1. orthorhombic lithium calcium germanide LiCa₂Ge₃ [Pnnm], r2SCAN-optimized geometry with lattice parameters c < a < b: PBEsol + Boltzmann transport with a constant mean free path (remark: the same calculation in r2SCAN missed its lab check; so anisotropic that a polycrystal's value can lie far from the mean; numerically unsure, as it hardly conducts in one direction) ordinary Hall effect (OHE) coefficient in a weak a-axis magnetic field at 295 K (negative for electrons) 0.592 ×10⁻¹⁰ m³/C, ordinary Hall coefficient R_0 at 295 K in a weak field parallel to b (negative for electron-like carriers) 13.5 ×10⁻¹⁰ m³/C, low-field ordinary Hall coefficient R_H at 295 K for B ∥ c 9.59 ×10⁻¹⁰ m³/C, ordinary R_H at 295 K (low-field limit, directional average, negative if electron-like) 7.90 ×10⁻¹⁰ m³/C
2. trigonal lanthanum aluminum germanide LaAl₂Ge₂ [P3̄m1], relaxed using the r2SCAN functional: r2SCAN with spin–orbit coupling + Boltzmann transport with a constant relaxation time (remark: the same calculation in r2SCAN missed its lab check on Hall coefficients for a constant mean free path; so anisotropic that a polycrystal's value can lie far from the mean) ordinary Hall effect (OHE) coefficient in a weak a-axis magnetic field at 295 K (negative for electrons) -2.33 ×10⁻¹⁰ m³/C, low-field ordinary Hall coefficient R_H at 295 K for B ∥ c -1.68 ×10⁻¹⁰ m³/C, ordinary R_H at 295 K (low-field limit, directional average, negative if electron-like) -2.11 ×10⁻¹⁰ m³/C
3. L12 VIr₃, relaxed using the r2SCAN functional: HSE06 + Boltzmann transport with a constant relaxation time (remark: the same calculation in r2SCAN missed its lab check on Hall coefficients for a constant mean free path) low-field Hall coefficient R_0 at T = 295 K 3.00 ×10⁻¹⁰ m³/C
4. ScIr3Si7 [R-3c], r2SCAN structure: PBEsol + Boltzmann transport with a constant relaxation time (remark: the same calculation in r2SCAN missed its lab check on Hall coefficients for a constant mean free path; its Fermi surface is small, so slight doping could change this greatly; the mean Hall coefficient's sign depends on the scattering that is assumed) ordinary Hall effect (OHE) coefficient in a weak a-axis magnetic field at 295 K (negative for electrons) 35.4 ×10⁻¹⁰ m³/C, low-field ordinary Hall coefficient R_H at 295 K for B ∥ c -3.44 ×10⁻¹⁰ m³/C, ordinary R_H at 295 K (low-field limit, directional average, negative if electron-like) 22.5 ×10⁻¹⁰ m³/C
5. orthorhombic SrPdIn₂ intermetallic [Cmcm], r²SCAN meta-GGA geometry, axes labelled b, c, a from longest to shortest: r2SCAN with spin–orbit coupling + Boltzmann transport with a constant relaxation time (remark: the same calculation in r2SCAN missed its lab check on Hall coefficients for a constant mean free path) ordinary Hall effect (OHE) coefficient in a weak a-axis magnetic field at 295 K (negative for electrons) -0.108 ×10⁻¹⁰ m³/C, ordinary Hall coefficient R_0 at 295 K in a weak field parallel to b (negative for electron-like carriers) 5.96 ×10⁻¹⁰ m³/C, low-field ordinary Hall coefficient R_H at 295 K for B ∥ c 2.35 ×10⁻¹⁰ m³/C, ordinary R_H at 295 K (low-field limit, directional average, negative if electron-like) 2.73 ×10⁻¹⁰ m³/C
6. orthorhombic CaAuSn intermetallic [Imm2], r2SCAN-relaxed structure, a < b < c: HSE06 + Boltzmann transport with a constant relaxation time (remark: the same calculation in r2SCAN missed its lab check on Hall coefficients for a constant mean free path; a component's sign depends on the scattering that is assumed; so anisotropic that a polycrystal's value can lie far from the mean) ordinary Hall effect (OHE) coefficient in a weak a-axis magnetic field at 295 K (negative for electrons) 3.37 ×10⁻¹⁰ m³/C, ordinary Hall coefficient R_0 at 295 K in a weak field parallel to b (negative for electron-like carriers) 32.4 ×10⁻¹⁰ m³/C, low-field ordinary Hall coefficient R_H at 295 K for B ∥ c 1.88 ×10⁻¹⁰ m³/C, ordinary R_H at 295 K (low-field limit, directional average, negative if electron-like) 12.5 ×10⁻¹⁰ m³/C
7. β-brass (CuZn) [Pm3̄m], relaxed using the r2SCAN functional: LAK + Boltzmann transport with a constant mean free path (remark: the same calculation in r2SCAN missed its lab check) low-field Hall coefficient R_0 at T = 295 K 0.473 ×10⁻¹⁰ m³/C
8. orthorhombic ZrGa₂ intermetallic [Cmmm], r²SCAN meta-GGA geometry, axes labelled b, c, a from longest to shortest: HSE06 + Boltzmann transport with a constant mean free path (remark: the same calculation in r2SCAN missed its lab check; a component's sign depends on the scattering that is assumed) ordinary Hall effect (OHE) coefficient in a weak a-axis magnetic field at 295 K (negative for electrons) 1.63 ×10⁻¹⁰ m³/C, ordinary Hall coefficient R_0 at 295 K in a weak field parallel to b (negative for electron-like carriers) 7.11 ×10⁻¹⁰ m³/C, low-field ordinary Hall coefficient R_H at 295 K for B ∥ c 3.66 ×10⁻¹⁰ m³/C, ordinary R_H at 295 K (low-field limit, directional average, negative if electron-like) 4.13 ×10⁻¹⁰ m³/C
9. delafossite CoPdO₂ [R3̄m], relaxed using the r2SCAN functional: r2SCAN + Boltzmann transport with a constant relaxation time (remark: this method missed its lab check on Hall coefficients for a constant mean free path; the mean Hall coefficient's sign depends on the scattering that is assumed; so anisotropic that a polycrystal's value can lie far from the mean; numerically unsure, as it hardly conducts in one direction) ordinary Hall effect (OHE) coefficient in a weak a-axis magnetic field at 295 K (negative for electrons) 6.95 ×10⁻¹⁰ m³/C, low-field ordinary Hall coefficient R_H at 295 K for B ∥ c -2.53 ×10⁻¹⁰ m³/C, ordinary R_H at 295 K (low-field limit, directional average, negative if electron-like) 3.79 ×10⁻¹⁰ m³/C
10. orthorhombic sodium barium oxide NaBa₂O [Cmme], r²SCAN meta-GGA geometry, axes labelled b, c, a from longest to shortest: r2SCAN + Boltzmann transport with a constant relaxation time (remark: this method missed its lab check on Hall coefficients for a constant mean free path; without dispersion, so weakly bound layers or chains may lie too far apart) ordinary Hall effect (OHE) coefficient in a weak a-axis magnetic field at 295 K (negative for electrons) 5.35 ×10⁻¹⁰ m³/C, ordinary Hall coefficient R_0 at 295 K in a weak field parallel to b (negative for electron-like carriers) -6.95 ×10⁻¹⁰ m³/C, low-field ordinary Hall coefficient R_H at 295 K for B ∥ c -6.72 ×10⁻¹⁰ m³/C, ordinary R_H at 295 K (low-field limit, directional average, negative if electron-like) -2.78 ×10⁻¹⁰ m³/C
11. cubic ScNi₄Sn intermetallic [F4̄3m], relaxed using the r2SCAN functional: r2SCAN + Boltzmann transport with a constant relaxation time (remark: this method missed its lab check on Hall coefficients for a constant mean free path) low-field Hall coefficient R_0 at T = 295 K 2.33 ×10⁻¹⁰ m³/C
12. B2 MgAu: RPBE + Boltzmann transport with electron-phonon scattering (remark: the same calculation in r2SCAN missed its lab check on Hall coefficients for a constant mean free path) low-field Hall coefficient R_0 at T = 295 K -0.658 ×10⁻¹⁰ m³/C, μ_Hall (T = 295 K, e-ph scattering only) 11 cm² V⁻¹ s⁻¹
13. tetragonal niobium palladium arsenide Nb₅Pd₄As₄ [I4/m], relaxed using the r2SCAN functional: LAK + Boltzmann transport with a constant mean free path (remark: the same calculation in r2SCAN missed its lab check) ordinary Hall effect (OHE) coefficient in a weak a-axis magnetic field at 295 K (negative for electrons) 2.33 ×10⁻¹⁰ m³/C, low-field ordinary Hall coefficient R_H at 295 K for B ∥ c 9.37 ×10⁻¹⁰ m³/C, ordinary R_H at 295 K (low-field limit, directional average, negative if electron-like) 4.67 ×10⁻¹⁰ m³/C
14. tetragonal ScAu₂ intermetallic [I4/mmm], relaxed using the r2SCAN functional: PBEsol + Boltzmann transport with a constant relaxation time (remark: the same calculation in r2SCAN missed its lab check on Hall coefficients for a constant mean free path; the mean Hall coefficient's sign depends on the scattering that is assumed) ordinary Hall effect (OHE) coefficient in a weak a-axis magnetic field at 295 K (negative for electrons) -3.34 ×10⁻¹⁰ m³/C, low-field ordinary Hall coefficient R_H at 295 K for B ∥ c 1.55 ×10⁻¹⁰ m³/C, ordinary R_H at 295 K (low-field limit, directional average, negative if electron-like) -1.71 ×10⁻¹⁰ m³/C
15. HfSb2 [Pnnm], r2SCAN structure, axes c < a < b: r2SCAN + Boltzmann transport with a constant relaxation time (remark: this method missed its lab check on Hall coefficients for a constant mean free path; the mean Hall coefficient's sign depends on the scattering that is assumed; so anisotropic that a polycrystal's value can lie far from the mean) ordinary Hall effect (OHE) coefficient in a weak a-axis magnetic field at 295 K (negative for electrons) -10.9 ×10⁻¹⁰ m³/C, ordinary Hall coefficient R_0 at 295 K in a weak field parallel to b (negative for electron-like carriers) -16.8 ×10⁻¹⁰ m³/C, low-field ordinary Hall coefficient R_H at 295 K for B ∥ c -47.8 ×10⁻¹⁰ m³/C, ordinary R_H at 295 K (low-field limit, directional average, negative if electron-like) -25.2 ×10⁻¹⁰ m³/C
16. A15 Mo₃Ga [Pm3̄n], relaxed using the r2SCAN functional: HSE06 + Boltzmann transport with a constant relaxation time (remark: the same calculation in r2SCAN missed its lab check on Hall coefficients for a constant mean free path) low-field Hall coefficient R_0 at T = 295 K -1.11 ×10⁻¹⁰ m³/C
17. shandite-type Pd₃Tl₂S₂, relaxed using the r2SCAN functional: PBEsol + Boltzmann transport with a constant mean free path (remark: the same calculation in r2SCAN missed its lab check; a component's sign depends on the scattering that is assumed) ordinary Hall effect (OHE) coefficient in a weak a-axis magnetic field at 295 K (negative for electrons) -5.66 ×10⁻¹⁰ m³/C, low-field ordinary Hall coefficient R_H at 295 K for B ∥ c 0.076 ×10⁻¹⁰ m³/C, ordinary R_H at 295 K (low-field limit, directional average, negative if electron-like) -3.75 ×10⁻¹⁰ m³/C
18. tetragonal barium magnesium silicide BaMg₄Si₃ [P4/mmm], relaxed using the r2SCAN functional: LAK + Boltzmann transport with a constant relaxation time (remark: the same calculation in r2SCAN missed its lab check on Hall coefficients for a constant mean free path; its Fermi surface is small, so slight doping could change this greatly) ordinary Hall effect (OHE) coefficient in a weak a-axis magnetic field at 295 K (negative for electrons) 153 ×10⁻¹⁰ m³/C, low-field ordinary Hall coefficient R_H at 295 K for B ∥ c -243 ×10⁻¹⁰ m³/C, ordinary R_H at 295 K (low-field limit, directional average, negative if electron-like) 21.1 ×10⁻¹⁰ m³/C
19. monoclinic strontium arsenide SrAs₃ [C2/m], DFT structure at the r2SCAN level, a axis longest and c shortest: r2SCAN + Boltzmann transport with a constant relaxation time (remark: this method missed its lab check on Hall coefficients for a constant mean free path; without dispersion, so weakly bound layers or chains may lie too far apart; its Fermi surface is small, so slight doping could change this greatly; the mean Hall coefficient's sign depends on the scattering that is assumed; so anisotropic that a polycrystal's value can lie far from the mean) ordinary R_H at 295 K (low-field limit, directional average, negative if electron-like) 39.8 ×10⁻¹⁰ m³/C
20. orthorhombic Ni₃Sn intermetallic [Pmmn], r²SCAN meta-GGA geometry, axes labelled b, c, a from longest to shortest: HSE06 + Boltzmann transport with a constant relaxation time (remark: the same calculation in r2SCAN missed its lab check on Hall coefficients for a constant mean free path; the mean Hall coefficient's sign depends on the scattering that is assumed) ordinary Hall effect (OHE) coefficient in a weak a-axis magnetic field at 295 K (negative for electrons) 0.269 ×10⁻¹⁰ m³/C, ordinary Hall coefficient R_0 at 295 K in a weak field parallel to b (negative for electron-like carriers) -0.197 ×10⁻¹⁰ m³/C, low-field ordinary Hall coefficient R_H at 295 K for B ∥ c 0.288 ×10⁻¹⁰ m³/C, ordinary R_H at 295 K (low-field limit, directional average, negative if electron-like) 0.120 ×10⁻¹⁰ m³/C
21. Zr5RuSb3 [P63/mcm], r2SCAN structure: HSE06 + Boltzmann transport with a constant mean free path (remark: the same calculation in r2SCAN missed its lab check; the mean Hall coefficient's sign depends on the scattering that is assumed) ordinary Hall effect (OHE) coefficient in a weak a-axis magnetic field at 295 K (negative for electrons) 3.34 ×10⁻¹⁰ m³/C, low-field ordinary Hall coefficient R_H at 295 K for B ∥ c -1.45 ×10⁻¹⁰ m³/C, ordinary R_H at 295 K (low-field limit, directional average, negative if electron-like) 1.74 ×10⁻¹⁰ m³/C
22. tetragonal B1 C1 Lu1 Ni1 [P4/nmm], relaxed using the r2SCAN functional: PBEsol + Boltzmann transport with a constant relaxation time (remark: the same calculation in r2SCAN missed its lab check on Hall coefficients for a constant mean free path; a component's sign depends on the scattering that is assumed) ordinary Hall effect (OHE) coefficient in a weak a-axis magnetic field at 295 K (negative for electrons) -5.75 ×10⁻¹⁰ m³/C, low-field ordinary Hall coefficient R_H at 295 K for B ∥ c -1.22 ×10⁻¹⁰ m³/C, ordinary R_H at 295 K (low-field limit, directional average, negative if electron-like) -4.24 ×10⁻¹⁰ m³/C
23. orthorhombic YPtSn intermetallic [Pnma], r2SCAN-relaxed structure, b < a < c: PBEsol + Boltzmann transport with a constant mean free path (remark: the same calculation in r2SCAN missed its lab check; a component's sign depends on the scattering that is assumed; so anisotropic that a polycrystal's value can lie far from the mean) ordinary Hall effect (OHE) coefficient in a weak a-axis magnetic field at 295 K (negative for electrons) 5.54 ×10⁻¹⁰ m³/C, ordinary Hall coefficient R_0 at 295 K in a weak field parallel to b (negative for electron-like carriers) -2.22 ×10⁻¹⁰ m³/C, low-field ordinary Hall coefficient R_H at 295 K for B ∥ c 2.56 ×10⁻¹⁰ m³/C, ordinary R_H at 295 K (low-field limit, directional average, negative if electron-like) 1.96 ×10⁻¹⁰ m³/C
24. tetragonal scandium copper silicide ScCu₂Si₂ [I4/mmm], relaxed using the r2SCAN functional: r2SCAN + Boltzmann transport with a constant relaxation time (remark: this method missed its lab check on Hall coefficients for a constant mean free path) ordinary Hall effect (OHE) coefficient in a weak a-axis magnetic field at 295 K (negative for electrons) 2.15 ×10⁻¹⁰ m³/C, low-field ordinary Hall coefficient R_H at 295 K for B ∥ c 0.563 ×10⁻¹⁰ m³/C, ordinary R_H at 295 K (low-field limit, directional average, negative if electron-like) 1.62 ×10⁻¹⁰ m³/C